DFT results

According to DFT (PBEsol), the band of the umbrella of CH3 bonded to N (6 modes per cell) at the reacting site after the step O-H* + Hf(NMe2)4 → O-Hf(NMe2)3* + HNMe2 on AlN(101̄0) with 1 ML OH atop surface Al and 1 ML H atop surface N (one per site) (0.9 nm² cell) (remark: the product may have lower forms) has a harmonic vibrational frequency (intensity-weighted average) of 1373 cm-1.
According to r2SCAN+rVV10, a loss peak (mostly the Mo-O stretch of O bonded to Mo) in the infrared difference spectrum (after less before, reacting groups only, field normal to the surface, 20 cm-1 line width) of the step MoO2Cl* → MoO2* + Cl* (earlier: MoO2Cl2 dissociates at its bond to Cl) on bare anatase TiO2(101) (1.2 nm² cell) (remark: such values missed their lab check in r2SCAN+rVV10; the product may have lower forms) has a harmonic frequency ω of 1050 cm-1.
According to rev-vdW-DF2, the band of the N-H stretch of hydrogen-bonded NH2 bonded to Hf and Si (one mode per cell) at the reacting site after the step N-H* + HfCl4 → N-HfCl3* + HCl on β-Si3N4(0001) with 6.0 NH2 and 6.0 NH per nm² (1.5 nm² cell) (remark: such values missed their lab check in r2SCAN+rVV10; the product may have lower forms) has a harmonic frequency ω of 3208 cm-1.
At the RPBE at r2SCAN's lattice level, the Gaᵢ–B_{Ga} center in wurtzite GaN in P6₃mc (charge +1, Cs symmetry, local vibrational mode: the 2nd highest of 2, in a phonon gap) (remark: its lab check passed, but had no case like this) shows a harmonic frequency ω of 483 cm-1.
According to HSE06 hybrid DFT, the Fᵢ–B_{Ge} center in diamond-cubic Ge in Fd3̄m (at the measured lattice, charge 0, Cs symmetry, local vibrational mode: the highest of 4, mainly a stretch of F-B) has a harmonic vibrational frequency (64-site supercell, single k-point) of 742 cm-1.
According to DFT (PBEsol), the band of the O-H stretch of weakly hydrogen-bonded OH bonded to Si (2 modes per cell) at the reacting site after the step Ta-O-H* + HfCl4 → Ta-O-HfCl3* + HCl (earlier: TaCl5 binds at O-H and loses Cl as HCl, then H2O replaces the grafted group's Cl with OH, releasing HCl (four times)) on hydroxylated α-cristobalite SiO₂(101) (single silanols, 4.9 OH/nm²) (1.6 nm² cell) (remark: such values missed their lab check in r2SCAN+rVV10; the product may have lower forms) has a harmonic vibrational frequency (intensity-weighted average) of 3537 cm-1.
At the DFT (PBEsol) level, the band of the skeletal bend at CH bonded to two C and two Mo (mixed with the bend of CH bonded to two C and two Mo; the higher in wavenumber of 2 such; one mode per cell) at the reacting site before the step C5H5* → C5H4* + H* (earlier: Cp is adsorbed alone) on bare Mo(110) surface (1.1 nm² cell) (remark: such values missed their lab check in r2SCAN+rVV10) shows a harmonic frequency ω of 696 cm-1.
According to r2SCAN meta-GGA, the Hᵢ–Cu_{Ga} center in zinc-blende GaAs in F4̄3m (charge -1, C3v symmetry, local vibrational mode: the highest of 2, mainly a stretch of As-H) (remark: rough, as the stretch pulls hard on its neighbours) has a harmonic frequency ω of 2010 cm-1, a harmonic vibrational frequency (64-site supercell, single k-point) of 2018 cm-1 and a wavenumber ν̃ in the harmonic approximation for ²H on the defect's H site of 1429 cm-1.
According to PBEsol at r2SCAN's lattice, a vacancy of O next to interstitial H in HfO2 in Pca21 (charge -3, at a 3-fold site of O, C1 symmetry, local vibrational mode: the 3rd highest of 3) (remark: the structure may be metastable in r2SCAN) has a harmonic frequency ω of 802 cm-1.
According to DFT (PBEsol), the band of the scissor of SiH2 bonded to two O (mixed with the Si-O stretch of O bonded to Ga and Si; one mode per cell) at the reacting site after the step O-SiH3* + H2O → O-SiH2(OH)* + H2 (earlier: SiH3(NiPr2) binds at O-H and loses NiPr2 as HNiPr2) on amorphous InGaZnO₄ slab bearing 6.9 OH per square nanometer of surface (1.2 nm² cell) (remark: such values missed their lab check in r2SCAN+rVV10; one small patch, and a learned potential made the glass; the product may have lower forms) has a harmonic frequency ω of 978 cm-1.
At the r2SCAN+rVV10 level, a loss peak (mostly the C-H stretch of CH3 bonded to Ru and Si) in the infrared difference spectrum (after less before, reacting groups only, field normal to the surface, 20 cm-1 line width) of the step SiMe3* → SiMe2* + Me* (earlier: SiMe3(NMe2) dissociates at its bond to NMe2) on bare Ru(0001) surface (1.0 nm² cell) (remark: such values missed their lab check in r2SCAN+rVV10; the product may have lower forms) shows a harmonic frequency ω of 3027 cm-1.
At the PBEsol at r2SCAN's lattice level, Cd on In's site next to P on In's site in zinc-blende InP in F-43m (charge -1, C1 symmetry, local vibrational mode: the 2nd highest of 10) shows a harmonic vibrational frequency (64-site supercell, single k-point) of 381 cm-1.